r2SCAN with semicore states gives a Ga atom (bonded to 4 O at 1.83 to 1.91 Å) in amorphous In-Ga mixed oxide with a molar In-to-Ga ratio of 1:1 (defect-free, melt-quenched sample 5) (remark: such values missed their lab check; a learned potential made the glass) a C_Q (e²qQ/h) of ⁷¹Ga of 16.9 MHz.
r²SCAN predicts that a Ga atom (bonded to 5 O; 3.56 Å from the defect) at an O vacancy (charge +2; the missing O was bonded to 1 In, 2 Ga and 1 Zn; nearest metals Zn at 2.2 Å, Ga at 2.3 Å, Ga at 2.3 Å, In at 2.5 Å and Ga at 3.3 Å) in a-InGaZnO (In:Ga:Zn = 2:3:1) (remark: such values missed their lab check; a learned potential made the glass; includes a lasting rearrangement of the glass) has a C_Q (e²qQ/h) of ⁷¹Ga of -8.0 MHz and an asymmetry parameter η of the electric field gradient tensor of 0.30.
LAK on r2SCAN geometries gives a Ga atom (bonded to 5 O; 2.62 Å from the defect) at interstitial H (charge +1; as a hydroxyl; nearest metals Ga at 2.4 Å, Ga at 2.5 Å, Ga at 2.6 Å, Ga at 3.0 Å and Ga at 3.4 Å) in amorphous In-Ga mixed oxide with a molar In-to-Ga ratio of 1:5 (remark: such values missed their lab check; a learned potential made the glass) a C_Q (e²qQ/h) of ⁷¹Ga of 12.2 MHz.
r²SCAN gives a Ga atom (with a share of the trapped electrons; neighbours O at 1.90, 1.90 and 2.05 Å; nearest metal Ga at 2.55 Å; 1.69 Å from the defect) at an O vacancy (charge 0; the missing O was bonded to 3 Ga; nearest metals Ga at 1.5 Å, Ga at 1.7 Å, Ga at 2.9 Å, Ga at 3.0 Å and Zn at 3.5 Å) in amorphous Ga-Zn oxide (Ga:Zn = 5:1) (remark: such values missed their lab check; a learned potential made the glass) a C_Q (e²qQ/h) of ⁷¹Ga of 25.5 MHz and an asymmetry parameter η of the electric field gradient tensor of 0.84.
HSE06 on r2SCAN geometries gives a Ga atom (with a share of the trapped electrons; neighbours O at 1.88, 1.92 and 2.06 Å; nearest metal Zn at 2.41 Å; 2.23 Å from the defect) at an O vacancy (charge 0; the missing O was bonded to 2 Ga and 2 Zn; nearest metals Zn at 2.1 Å, Ga at 2.2 Å, Ga at 2.2 Å, Zn at 2.3 Å and Ga at 3.5 Å) in amorphous Ga-Zn mixed oxide with a molar Ga-to-Zn ratio of 2:1 (remark: such values missed their lab check; a learned potential made the glass) a C_Q (e²qQ/h) of ⁷¹Ga of 31.5 MHz and an asymmetry parameter η of the electric field gradient tensor of 0.83.
LAK on r2SCAN geometries predicts that a Ga atom (bonded to 4 O; 2.89 Å from the defect) at an O vacancy holding two H (charge +2; as one H on metal and a hydroxyl; the missing O was bonded to 1 Ga and 3 Zn; nearest metals Zn at 1.7 Å, Zn at 2.0 Å, Zn at 2.9 Å, Ga at 3.0 Å and Zn at 3.1 Å) in amorphous Ga-Zn mixed oxide with a molar Ga-to-Zn ratio of 1:2 (remark: such values missed their lab check; a learned potential made the glass; includes a lasting rearrangement of the glass) has a C_Q (e²qQ/h) of ⁷¹Ga of -14.1 MHz.
r²SCAN predicts that a Ga atom (bonded to 4 O; 2.71 Å from the defect) at interstitial H (charge +1; as a hydroxyl; nearest metals Zn at 2.4 Å, Zn at 2.4 Å, Zn at 2.6 Å, Ga at 2.7 Å and Zn at 2.7 Å) in amorphous Ga-Zn mixed oxide with a molar Ga-to-Zn ratio of 1:1 (remark: such values missed their lab check; a learned potential made the glass; includes a lasting rearrangement of the glass) has a C_Q (e²qQ/h) of ⁷¹Ga of 9.4 MHz and an asymmetry parameter η of the electric field gradient tensor of 0.88.
HSE06 on r2SCAN geometries predicts that a Ga atom (bonded to 4 O; 2.30 Å from the defect) at an O vacancy holding two H (charge 0; as two H on metals; the missing O was bonded to 2 In and 1 Ga; nearest metals Ga at 1.9 Å, Ga at 2.7 Å, In at 2.9 Å, Ga at 3.2 Å and In at 3.3 Å) in amorphous In-Ga mixed oxide with a molar In-to-Ga ratio of 1:2 (remark: such values missed their lab check; a learned potential made the glass) has a C_Q (e²qQ/h) of ⁷¹Ga of 21.4 MHz.